Calculated properties

compound, symmetry, system, theory, remark, result
dissociation of adsorbed SiClN(CH3)2 into SiN(CH3)2* and Cl* on Si-terminated CoSi2(111), -, -, optB88-vdW//rev-vdW-DF2, the same calculation in rev-vdW-DF2 missed its lab check; no saddle was found on the path, ΔE_max of the proposed path vs. adsorbed reactant 0.69 eV
Ag, Fm-3m, "jump of one solute In atom into a neighboring Ag vacancy, 2.9 Å jump with fractional vector 0, 0.5, 0.5", PBEsol + a wind-force scattering model, the same calculation in r2SCAN missed its lab check, electron-wind coefficient K = Z*_wind ρ for current along the jump (negative for a push along the electron flow) -218 μΩ-cm
gas-phase dissociative ionization e⁻ + HfCl4(PMe3) → HfCl3(PMe3)⁺ + Cl + 2 e⁻, -, -, PBE0-D3(BJ)//ωB97X-D3(BJ), not checked against measurements, reaction threshold energy from thermochemistry at 0 K 10.50 eV
amorphous In-Ga-Zn oxide (In:Ga:Zn = 4:1:1), -, "In atom (bonded to 6 O; 3.63 Å from the defect) at an O vacancy holding two H (charge 0; as two H on metals; the missing O was bonded to 4 In; nearest metals In at 2.2 Å, In at 2.2 Å, In at 2.2 Å, In at 2.3 Å and In at 3.7 Å)", r²SCAN, "such values missed their lab check, which had only other elements; a learned potential made the glass; includes a lasting rearrangement of the glass", ¹¹⁵In quadrupole coupling C_Q (eQV_zz/h) -182 MHz; electric-field-gradient (EFG) asymmetry η 0.81
gaseous Ta(OH), -, -, PBE0-D3(BJ), spin-orbit coupling is treated only roughly, "energy of the quintet relative to the triplet 22.6 kJ/mol; broken-symmetry singlet–triplet energy difference, E(BS singlet) − E(triplet) 27.5 kJ/mol"
MoSi2 (molybdenum silicide), "I4/mmm, no. 139", "randomly distributed substitutional P on Si sites, 18% of Si sites, equivalent to 12.2 per 100 total lattice sites", GGA-PBEsol, -, smallest nearest-neighbour separation between phosphorus atoms 2.62 angstrom; shortest P–Mo distance 2.51 angstrom; shortest P–Si distance 2.56 angstrom; smallest nearest-neighbour separation between molybdenum atoms 3.10 angstrom; shortest Mo–Si distance 2.56 angstrom; smallest nearest-neighbour separation between silicon atoms 2.55 angstrom
isolated slab with 6 metal-atom layers built from bulk antipolar Pbca ZrO2 in the (010) orientation, -, "Miller indices referred to a 10.1 × 5.3 × 5.1 Å cell, under +1.5% biaxial strain, clean surfaces", LDA on r2SCAN+rVV10 geometries, not checked against measurements, "surface formation energy (mean of both faces, relative to the equally strained crystal) 1.67 J m-2; ΔE vs. unstrained bulk m-phase (P21/c) 524.7 meV per cation; relative energy of the identically strained bulk counterpart (unstrained monoclinic P21/c bulk taken as zero) 67.7 meV per cation; abs(E_vac(top face) − E_vac(bottom face)) 0.00 eV"
the reaction Rh(acac)3(g) + Al(CH3)3(g) → RhAl(s) + 6 C2H4(g) + 6 CO(g) + 3 H2(g), -, acac: acetylacetonate, r2SCAN+rVV10//rev-vdW-DF2, "this method missed its lab check, putting depositions too far uphill", "electronic contribution to the reaction energy 10.99 eV; free energy change of the reaction at 200 °C, 1 bar of each gas 0.49 eV; free energy change of the reaction at 300 °C, 1 bar of each gas -1.41 eV; free energy change of the reaction at 400 °C, 1 bar of each gas -3.29 eV"
gas-phase dissociative electron attachment e⁻ + As(tBu)Cl2 → As(tBu)Cl⁻ + Cl, -, -, r2SCAN-D4//ωB97X-D3(BJ), not checked against measurements, reaction threshold energy from thermochemistry at 0 K 2.09 eV
the gas-phase reaction Zr(SiCl3)(NMe2)3 → Zr(NMe2)3 + SiCl3, -, -, PBE0-D3(BJ), -, "Zr-Si bond distance to the departing ligand in the reactant complex 2.754 angstrom; Σ(Wiberg-Mayer bond orders) to the leaving ligand 0.67; relaxed force constant of the breaking bond 97 N/m; Σq_Bader over the atoms of the leaving ligand, reactant state -0.64 e; electronic dissociation energy to frozen fragments 342 kJ/mol"
the aqueous equilibrium [Ca(H2O)9]²⁺ + H2PO4⁻ ⇌ [Ca(H2PO4)(H2O)7]⁺ + 2 H2O, -, "ligand, in any protonation state: phosphate", ωB97M-V/SMD//B3LYP-D4 with no outer waters, this method missed its lab check; the method's mean absolute error on like measurements is 8.1 log units, log K for binding at 25 °C 5.8; standard molar Gibbs energy of reaction at 25 °C -33.3 kJ/mol
LuPd2Si2 (lutetium palladium silicide), "I4/mmm, no. 139", "(001) single crystal, in-plane transport perpendicular to [100], fully diffuse surface scattering (p = 0)", r2SCAN + a Boltzmann size-effect model, not checked against measurements; its bulk resistivity comes from a calculation that missed its lab check, "ρ_film (5 nm, 295 K) 38.2 μΩ-cm; ρ_film (10 nm, 295 K) 31.0 μΩ-cm; ρ_film (20 nm, 295 K) 26.6 μΩ-cm"
gas-phase reaction AlMe2Cl(thf) → AlMe2Cl + THF, -, thf: tetrahydrofuran, a collision-limit estimate on PBE0-D3(BJ), not checked against measurements, log10 of an upper bound on the high-pressure rate constant in s⁻¹ at 200 °C 6.9; log10 of an upper bound on the high-pressure rate constant in s⁻¹ at 300 °C 9.0; log10 of an upper bound on the high-pressure rate constant in s⁻¹ at 400 °C 10.4
amorphous InGaZnO_x (In/Ga/Zn molar ratio 1/3/2), -, "Ga atom (neighbours O at 1.81, 1.82, 1.89 and 1.93 Å; nearest metal Ga at 2.98 Å; 4.7 Å from the defect) at an O vacancy (charge +1; the missing O was bonded to 2 Ga and 1 Zn; nearest metals Ga at 1.8 Å, Ga at 1.9 Å, Zn at 2.7 Å, Ga at 3.5 Å and Zn at 3.6 Å)", HSE06 on r2SCAN geometries, not checked against measurements; a learned potential made the glass; this method's Ga and In couplings were 30 to 70% too small in two measured radicals; the isotropic part lacks core polarization; this form is never the stable one in HSE06, a_iso for ⁶⁹Ga 25.2 MHz; smallest-magnitude principal value of the ⁶⁹Ga hyperfine tensor 23.2 MHz; intermediate-magnitude principal value of the ⁶⁹Ga hyperfine tensor 23.7 MHz; principal ⁶⁹Ga HFCC (largest in magnitude) 28.8 MHz
one Sn atom on free-standing monolayer 1H-MoTe2 with O in place of one Te of the upper face, -, "where it lands from above, in a periodic sheet of 63 atoms", HSE06+rVV10 on r2SCAN+rVV10 geometries, -, ε_HOMO relative to E_vac on the atom's side -4.27 eV; E_LUMO − E_vac (atom side) -3.74 eV
surface reaction RuF5* + Zn* ⟶ RuF4* + ZnF* on the Ru(0001) slab, -, -, harmonic transition-state theory on rev-vdW-DF2, "this method missed its lab check on barriers; the saddle is only one stage's, and another may be higher; DFT didn't follow the whole path", "log₁₀(k_1/s⁻¹), forward step, per site with θ = 1 for each adsorbed reactant, T = 200 °C 11.8; log₁₀(k_1/s⁻¹), forward step, per site with θ = 1 for each adsorbed reactant, T = 300 °C 12.0; log₁₀(k_1/s⁻¹), forward step, per site with θ = 1 for each adsorbed reactant, T = 400 °C 12.1; log10 of the reverse rate coefficient in s⁻¹ per surface site at 300 °C, for unit coverages of the reacting species 6.2"